[r2SCAN+rVV10] α-cristobalite SiO2(101) with 4.9 single Si-OH groups per nm², reaction O-Hf(NEtMe)3* + HCOOH → O-Hf(NEtMe)2(O2CH)* + HNEtMe (co-reactant's ligand exchange; following O-H* + Hf(NEtMe)4 → O-Hf(NEtMe)3* + HNEtMe; the grafted Hf is bonded to one O and one OH of the surface), 1.63 nm² cell (remark: other bonds change too): zero-point correction to the reaction energy (from the separated reactants to the separated products) = 0.10 eV
[rev-vdW-DF2] antiparallel bilayer of WS2 on MoS2 midway between AbA BaB and AbA CbC stacking, sites lettered from the bottom, anions in capitals, strained to a common lattice (remark: not checked against measurements): electrostatic potential step (vacuum above minus below) = 30.8 mV
[DFT-LDA] tetragonal (P42/nmc) phase of HfO2 doped with Sr on 3.12% of cation sites, with 1.56% of the O sites vacant for charge compensation, clamped to the polar phase's (001) plane at -2% biaxial strain, in its own lowest orientation, one quasi-random Hf31SrO63 cell (remark: not checked against measurements; the tetragonal cell is distorted, and is tetragonal only on average): shortest edge of the pseudocubic cell = 4.882 Å, middle edge of the pseudocubic cell = 5.089 Å, longest edge of the pseudocubic cell = 5.095 Å
[r2SCAN-D4/SMD//B3LYP-D4 with no outer waters] aqueous conversion of [SbF3(H2O)2] (roughly square pyramidal, singlet) to [SbF3] (trigonal pyramidal, singlet), balanced by liquid water (remark: not checked against measurements): standard Gibbs energy change at 25 °C = -0.9 kJ/mol
[rev-vdW-DF2//r2SCAN+rVV10] OH-covered a-InGaZnO4 with 6.9 OH nm⁻², reaction O-InCl2* + H2O → O-InCl(OH)* + HCl (co-reactant's ligand exchange; following O-H* + InCl3 → O-InCl2* + HCl; the grafted In is bonded to three O of the surface), 1.16 nm² cell (remark: r2SCAN+rVV10 missed its lab check on barriers; a higher saddle may lie on the way; a lower path may exist; no saddle was found; one patch of a glass that a learned potential made): activation barrier (from the adsorbed state) = 1.48 eV
[r2SCAN on HSE06 geometries] C (space group Fd-3m), O on C's site, charge +1, spin 1/2, about C3v symmetry, nucleus: C with 4 C at 1.48 to 1.54 Å, 1.48 Å from the atom with the most spin, mean of 3 alike: net spin on the atom (in its Voronoi cell) = -0.007 electrons
[HSE06 on r2SCAN geometries (VASP)] AlN (space group F-43m, no. 216), substitutional Cd on the Al site at the (111) intrinsic stacking fault, charge -1, relative to its site in the bulk on the polar fault's lower-energy side (remark: not checked against measurements; uncertain by about 0.02 eV from the potential step across the fault): site energy (0.3 Å from the fault's middle towards the cation face, in hexagonal stacking) = 0.465 eV, site energy (2.2 Å from the fault's middle towards the anion face, in hexagonal stacking) = 0.126 eV, site energy (4.7 Å from the fault's middle towards the anion face, in cubic stacking) = -0.036 eV
[HSE06 on r2SCAN+rVV10 geometries] a free-standing (001) film of 6 cation layers cut from polar orthorhombic (Pca21) HfO2, polar axis c, with 3 H2O taken up on each face per 26 Å² cell, faces named by its polarization as cut (remark: the same calculation in r2SCAN+rVV10 missed its lab check; the film left that phase as it relaxed, and what it became depends on the search; rough, as the bare film leaves this phase): energy change from the bare film (per H2O taken up, negative if favorable) = -0.896 eV
[CCSD(T)//PBE0-D3(BJ)] gas-phase reaction BH2N(C(CH3)(NCH3))(CH3) → CH3NC(CH3)NCH2 + BH3 (remark: the same calculation in ωB97M-V missed its lab check on main-group barriers; the saddle lies below the separated products): activation enthalpy at 298 K (one step) = 139.9 kJ/mol
[ωB97X-D3(BJ)] gaseous S2F10⁺, doublet, cation of: disulfur decafluoride: zero-point energy = 0.980 eV
[RPBE//rev-vdW-DF2] the reaction CH3CHCH* → CH3CCH* + H* on Rh(211) (remark: not checked against measurements): reaction energy (each species adsorbed separately) = -0.03 eV
[r2SCAN+rVV10] tetragonal (P42/nmc) phase of Hf0.5Zr0.5O2 doped with Er on 18.8% of cation sites, with 4.69% of the O sites vacant for charge compensation, stress-free, one quasi-random Hf13Zr13Er6O61 cell (remark: the tetragonal cell is distorted, and is tetragonal only on average; nearer to cubic than to tetragonal): volume per cation site = 33.69 Å³
[r2SCAN on r2SCAN+rVV10 geometries] (0001)-oriented β-Si3N4 with surface concentrations of 6.0 × 10¹⁴ NH2/cm² and 6.0 × 10¹⁴ NH/cm², reacted SiF2 (turned into F2H2NSi (with NH2 from the slab, on Si)), coverage 0.67 per nm² (remark: other products may be lower): shift of the vacuum level by the adsorbate (relative to the adsorbate-free surface) = 0.39 eV
[r²SCAN] amorphous indium gallium oxide with an atomic In:Ga ratio of 1:2, In atom (neighbours O at 2.06, 2.06, 2.08 and 2.10 Å; nearest metal Ga at 3.09 Å; 3.54 Å from the defect) at an O vacancy (charge +2; the missing O was bonded to 4 In; nearest metals In at 2.0 Å, In at 2.2 Å, In at 2.5 Å, Ga at 3.2 Å and In at 3.5 Å) (remark: such values missed their lab check, which had only other elements; a learned potential made the glass; includes a lasting rearrangement of the glass; the sign means little, as η is near 1): quadrupole coupling C_Q of ¹¹⁵In = 189 MHz, field-gradient asymmetry η = 0.96
[r2SCAN+rVV10] amorphous Al2O3 with 7.2 OH per nm², reaction RuCpEt(CO)2 → Ru(C5H5)Et(CO)* + CO (RuCpEt(CO)2 = dicarbonyl(cyclopentadienyl)(ethyl)ruthenium), 1.11 nm² cell (remark: one patch of a glass that a learned potential made; the slab has a lower form): Bader charge of the reacting O atom at the transition state = -1.41 e, Bader charge of the reacting Ru atom at the transition state = 0.83 e, Bader charge of the reacting C atom at the transition state = 1.09 e
[ωB97X-D3(BJ)] gaseous IrCl2(NH2)⁻, doublet, anion of: amidodichloroiridium: Ir-Cl distance (center to ligand) = 2.337 Å, Ir-N distance = 1.861 Å, Cl-Ir-Cl angle = 172 degrees, Cl-Ir-N angle = 94 degrees
[RPBE] Cu/O/Cu sandwich with fcc (001) leads and an O coverage of 3.5 atoms/nm², listed from the bottom up, close-packed rows parallel (remark: the same calculation in r2SCAN missed its lab check; an idealized interface): work of separation (at the weakest cut) = 1.68 J/m²
[harmonic transition-state theory on rev-vdW-DF2] surface reaction Al(CH3)3F_ads → Al(CH3)3_ads + F_ads on single-crystal Mo(321) (remark: this method missed its lab check on barriers; only an estimate, as no saddle converged): log10 of the backward rate constant in s⁻¹ (300 °C, per site at unit coverages) = 2.4
[r²SCAN] Ga2O3 with an amorphous structure, O atom (neighbours Ga at 1.88 Å (which has 3 O), Ga at 1.90 Å (4 O), Ga at 1.92 Å (5 O); 2.95 Å from the defect) at an O vacancy (charge +1; the missing O was bonded to 4 Ga; nearest metals Ga at 1.8 Å, Ga at 2.2 Å, Ga at 2.2 Å, Ga at 2.3 Å and Ga at 3.4 Å) (remark: a learned potential made the glass; this form is never the stable one in HSE06): net s spin on the atom (in its PAW sphere) = 0.005 electrons, net p spin on the atom (in its PAW sphere) = 0.045 electrons
[HISS] cubic BAs, vacant B site (Va_B), net spin 1 μB at charge -2 and 0 μB at charge -3 (remark: such values missed their lab check): emission width at 0 K (electron capture at charge -2) = 0.14 eV, emission width at 0 K (hole capture at charge -3) = 0.14 eV
[rev-vdW-DF2] surface reaction CH2NH2_ads → CHNH2_ads + H_ads on IrAl(110), Al/Ir termination: C-H distance in the transition state (breaking bond) = 1.48 Å, magnitude of the transition state's imaginary frequency (rigid slab) = 708 cm-1, net Bader charge on the adsorbate in the transition state = -0.39 e, zero-point correction to the forward barrier = -0.14 eV
[DD-RSH-CAM] h-BN (space group P63/mmc), vanadium (V, which isn't a vacancy) on B's site: distance from the V atom to its nearest neighbour, N (charge +2) = 1.71 Å, displacement of the V atom from the lattice site (charge +2) = 0.85 Å, distance from the V atom to its nearest neighbour, N (charge +1) = 1.76 Å, displacement of the V atom from the lattice site (charge +1) = 0.96 Å, distance from the V atom to its nearest neighbour, N (charge 0) = 1.85 Å, displacement of the V atom from the lattice site (charge 0) = 1.06 Å
[B2GP-PLYP-D3(BJ)//ωB97X-D3(BJ)] the gas-phase dissociative ionization e⁻ + B(O)H → BO⁺ + H + 2 e⁻ (remark: not checked against measurements): thermochemical threshold energy at 0 K = 17.77 eV
[RPBE//r2SCAN+rVV10] Cl-covered Si(001)-2×1, reaction SiCl2(g) + Cl* → SiCl3* (insertion in a surface bond) at a surface Ge atom next to Ge, 2.36 nm² cell (remark: not checked against measurements): activation barrier (from the adsorbed state) = 0.64 eV, transition-state energy (relative to the separated reactants) = 0.79 eV, reverse barrier = 1.43 eV, overall barrier (largest rise from any state to a later one) = 0.79 eV
[r²SCAN] random fcc Au0.75Pt0.25 alloy sheared on (111) by half of 1/6[11-2], without segregation (remark: rough): expansion normal to the fault = 0.10 Å
[r²SCAN] AuAl2 (space group Fm-3m, no. 225), fluorite-type structure, in tension along [111], other stresses relaxed: shortest Au-Al distance (among the unstrained crystal's neighbours, at the highest stress) = 2.62 Å, longest Au-Al distance (among the unstrained crystal's neighbours, at the highest stress) = 3.05 Å, shortest Al-Al distance (among the unstrained crystal's neighbours, at the highest stress) = 2.97 Å, longest Al-Al distance (among the unstrained crystal's neighbours, at the highest stress) = 3.34 Å
[HSE] wurtzite AlN in which Hf replaces 8.33% of the cations and C replaces 8.33% of the anions, stress-free, one quasi-random Al44Hf4C4N44 cell, single domain (remark: not checked against measurements): piezoelectric constant e33 = 2.14 C/m², piezoelectric constant e31 = -0.69 C/m², piezoelectric constant e15 = -0.24 C/m², piezoelectric constant e31,f of a clamped film = -1.39 C/m²
[transition-state theory on r2SCAN+rVV10 (no better than guessing on published processes)] bare Ru(0001) surface versus an amorphous Si3N4 surface with 4.3 NH2 per nm² and 4.3 NH per nm², initial uptake of bis(ethylcyclopentadienyl)ruthenium after the inhibitor bis(dimethylamino)dimethylsilane (100 Pa; a layer with a one-molecule gap in each cell wherever it stays), precursor at 10 Pa (remark: this method missed its lab check on sticking probabilities; first steps on ideal surfaces, not a film's selectivity; one patch of a glass that a learned potential made; the slab has a lower form; this approach missed its lab check on selectivity; uptake on Ru(0001) may be too high; uptake on Si3N4 is rough): log10 of the uptake rate on Ru(0001) over that on Si3N4 (150 °C) = 24.2, log10 of the uptake rate on Ru(0001) over that on Si3N4 (250 °C) = 20.6, log10 of the uptake rate on Ru(0001) over that on Si3N4 (350 °C) = 18.1
[PBEsol + Landauer transport] (20-21) twin boundary in WC-type WC (remark: the same calculation in r2SCAN missed its lab check on pure metals' clean boundaries): specific resistance = 9.27 fΩ m², mean electron reflection probability = 74.0 %, Landauer conductance per area = 0.07984 ×10¹⁵ S/m²
[harmonic transition-state theory on r2SCAN+rVV10//rev-vdW-DF2] the reaction TiCl2* + H* → TiCl* + HCl* on Si-terminated C49-TiSi2(021) (axes a < c < b) (remark: the same calculation in rev-vdW-DF2 missed its lab check on barriers; only an estimate, as no saddle converged): log10 of the forward rate constant in s⁻¹ (200 °C, per site at unit coverages) = -2.5, log10 of the forward rate constant in s⁻¹ (300 °C, per site at unit coverages) = 0.5, log10 of the forward rate constant in s⁻¹ (400 °C, per site at unit coverages) = 2.6, log10 of the backward rate constant in s⁻¹ (300 °C, per site at unit coverages) = 11.9
[B2GP-PLYP-D3(BJ)//ωB97X-D3(BJ)] ion-pair channel e⁻ + CF3CH2OH(g) → CF3CH2⁺(g, rearranged) + OH⁻(g) + e⁻, parent molecule: 2,2,2-trifluoroethanol (remark: not checked against measurements): thermochemical threshold energy at 0 K = 11.17 eV
[PBE0-D3(BJ)] gas-phase reaction MoCl5 + NH3 → MoCl4(NH2) + HCl (remark: not checked against measurements): reaction enthalpy at 298 K = -15.8 kJ/mol, reaction entropy at 298 K and 1 bar = -3 J/(mol K)